First-principles data

DFT-PBE gives Li4SrBi2 (R-3m) a volume per atom of 25 Å^3/atom. DFT-r2SCAN gives C2Mn3N4O (P-3m1, #164) a ρ of 3.90 g/cc, an energy above the lowest-energy combination of other phases of 31 meV/atom and an E_coh per atom of 5.30 eV/atom. r2SCAN+rVV10 gives BiFeTa (F-43m, #216) (no spin) a modulus of rigidity (G) of 74 GPa and an E-modulus of 195 GPa. DFT-PBE gives Ni7RhV2 (Pm, #6) a magnetic moment of 0.0 μB per atom. r2SCAN+rVV10 gives O3RaS2Si2 (Cmc21, #36) a volume per atom of 22 Å^3/atom. DFT-HSE06 gives MgO3Pt (P6322, #182) a calculated minimum direct energy gap of 3.90 eV, a ρ of 7.77 g/cc and an energy above the lowest-energy combination of other phases of 215 meV/atom. a fit to the RPA's screening (on r2SCAN's bands) predicts that Ba4CaCdBi4 (I222) has an inverse range of the dielectric screening of 1.10 Å⁻¹. DFT-r2SCAN gives CsNpO4 (Pbam, #55) (no spin) a volume per atom of 19 Å^3/atom. DFT-PBE gives GaNbSc (P4/nmm, #129) a calculated E_gap of 0.0 eV. DFT-PBE gives Co4CrMnSi2 (P4/mmm, #123) a maximum local magnetic moment of 2.92 μ_B, a volume magnetization μ0M of 1.17 T, a modulus of the electron spin polarization P(EF) of 100 % and an energy gain of the FM state over the most stable alternative spin configuration of 60 meV per magnetic atom. DFT-r2SCAN predicts that tri-α-PbO2-type O6Ta2Zn has a bulk elastic modulus of 182 GPa. DFT-r2SCAN predicts that PbTh (P312, #149) has a ρ of 11.83 g/cc, an energy above the lowest-energy combination of other phases of 19 meV/atom, an E_coh per atom of 4.85 eV/atom and an electronic density of states at the Fermi level N(EF) of 0.69 per eV per atom. Experimentally, PbTh (tetragonal, related to α-ThSi2, I41/amd) has a density of 12.51 g/cm³ (X-ray density, X-ray powder diffraction). DFT-r2SCAN gives AgPd3Sc2Si4 (P4/nmm, #129) a calculated E_gap of 0.0 eV. HSEsol gives Al2CdLi2Te5 (C2, #5) a calculated E_gap of 2.9 eV. DFT-r2SCAN gives BaLa2O6Th (P21/m, #11) a calculated minimum direct energy gap of 3.18 eV. r2SCAN+rVV10 predicts that BrClCr2Se2 (P3m1, #156) has a magnetic moment of 1.0 μB per atom. DFT-r2SCAN gives AuInSn (F-43m, #216) a magnetic moment of 0.0 μB per atom. DFT-r2SCAN gives CsH6K2Mn (I4/mmm, #139) a magnetic moment of 0.0 μB per atom. DFT (LDA) predicts that CuLi2O12Re3 (P-1, #2) (compare: mixture) has a volume V calculated within the local density approximation (LDA) of 31.19 Å^3/atom and a LDA formation energy of -1.827 eV/atom. r2SCAN+rVV10 gives BiNa2Sb (P4/mmm, #123) a ρ of 5.89 g/cc, an energy above the lowest-energy combination of other phases of 17 meV/atom, an E_coh per atom of 2.30 eV/atom and an electronic density of states at the Fermi level N(EF) of 0.30 per eV per atom. DFT-r2SCAN predicts that BiRhZr (F-43m, #216) has a modulus of rigidity (G) of 57 GPa and an E-modulus of 150 GPa. DFT-PBE gives Hf2LaN5Ta (Cmcm, #63) a bulk elastic modulus of 214 GPa. DFT-r2SCAN predicts that BrIn (Fm-3m, #225) has a ΔHf of -0.7 eV/atom. Experiment gives BrIn (Cmcm) a formation enthalpy of -0.908 eV/atom (298 K). DFT-PBE predicts that KPt2Se3 (R-3m, #166) has a calculated minimum direct energy gap of 0.93 eV.